{"compound": "bixbyite indium oxide", "space_group": "Ia-3", "system": "hafnium-magnesium pair (Hf_{In}–Mg_{In}), charge +1, spin 1/2, on the In site with 6 O at a mean 2.18 Å and the In site with 6 O at a mean 2.19 Å, about C1 symmetry, nucleus: In with 6 O at 2.12 to 2.32 Å, 4.82 Å from the atom with the most spin", "method": "HSE", "remark": "the isotropic part lacks core polarization", "isotropic ¹¹⁵In hyperfine coupling a [MHz]": -56.0, "axial ¹¹⁵In hyperfine coupling b (A∥ = a + 2b) [MHz]": 1.43}
{"compound": "antipolar orthorhombic (Pbca) Hf0.75Zr0.25O2 with Ca on 6.25% of the cation sites and compensating vacancies on 3.12% of the O sites", "system": "stress-free, one quasi-random Hf23Zr7Ca2O62 cell", "method": "DFT-LDA", "remark": "not checked against measurements", "shortest edge of the pseudocubic cell [Å]": 4.957, "middle edge of the pseudocubic cell [Å]": 5.046, "longest edge of the pseudocubic cell [Å]": 5.201}
{"compound": "m-HfO2(-111) surface with mixed hydroxylation, 2.3 bridging and 2.3 terminal OH per nm²", "system": "reaction O-H* + Sb(OEt)3 → O-Sb(OEt)2* + EtOH (first ligand exchange), 1.31 nm² slab cell", "method": "r2SCAN+rVV10", "remark": "other bonds change too", "length of the new Sb-O bond in the product [Å]": 1.94}
{"compound": "the reaction CH3C(O)2CHC(CH)O* + O* → CH3C(O)2CHC(C)O* + OH* on Ir(100)", "method": "rev-vdW-DF2", "remark": "this method missed its lab check", "activation barrier from the separately adsorbed reactants [eV]": 1.00}
{"compound": "B interstitial in a-Ta50N32O18", "system": "geometry-optimized from the largest cavities, site average", "method": "PBEsol on r2SCAN geometries", "remark": "the same calculation in r2SCAN missed its lab check; a learned potential made the glass; the glass settled further at some sites; single hops understate the barrier to diffusion", "barrier of the easiest single hop [eV]": 1.13, "solution energy at the easiest hop's saddle (against bulk B) [eV]": 1.21}
{"compound": "Ni(iPr-dad)2 adsorbed on Ni/Si-terminated NiSi(111) precovered with 7.8 Ni per nm²", "system": "1.54 nm² cell, iPr-dad: 1,4-diisopropyl-1,4-diazabutadiene", "method": "r2SCAN+rVV10//rev-vdW-DF2", "remark": "the same calculation in rev-vdW-DF2 missed its lab check on clean surfaces", "adsorption energy (negative if bound) [eV]": -3.43}
{"compound": "interstitial N at the Σ5 (310)[001] symmetric tilt grain boundary in bcc Mo", "system": "0 K tensile test normal to the grain boundary with no lateral cell relaxation, one N atom for every 0.31 nm² of boundary, 52-site bicrystal model measuring 5.2 Å in its narrowest direction with a boundary every 13 Å", "method": "GGA-PBEsol", "remark": "not checked against measurements; the boundary with N gave way in part first, so it may depend much on the loading steps; too small to tell from the scatter between runs", "change in the ideal tensile strength from the clean boundary's [%]": -6.2}
{"compound": "reaction Ni(tmeda)Cl* → Ni(tmeda)* + Cl* on Si-terminated NiSi2(111)", "system": "tmeda: tetramethylethylenediamine", "method": "optB88-vdW//rev-vdW-DF2", "remark": "the same calculation in rev-vdW-DF2 missed its lab check", "activation barrier from the adsorbed reactant [eV]": 0.26}